First-principles data

formula, space group, system, theory, remark, surface energy per unit area [J m⁻²]
LaWO3, Pnma, (021) surface, DFT (r2SCAN), -, 1.31
LiCu5V2O8, P-42m, (101) surface, r2SCAN+U+rVV10, -, 0.79
Si5C2O14, P-4n2, (100) surface, DFT (r2SCAN), perhaps lowered by a distortion, 1.29
MnCoRhSb(111) surface, F4̄3m, -, DFT (r2SCAN), -, 1.63
Mg₃Sb₄S₉(310) surface, C2/m, -, r2SCAN+rVV10, -, 0.49
CaMgAg₂Bi₂(101̄) surface, P2₁/m, -, r2SCAN+rVV10, -, 0.66
La₇Bi₂Br₆(111) surface, Fm3̄m, -, DFT (r2SCAN), -, 0.49
Zr₂VCrAs₂(010) surface, Pmc2₁, -, DFT (r2SCAN), -, 1.94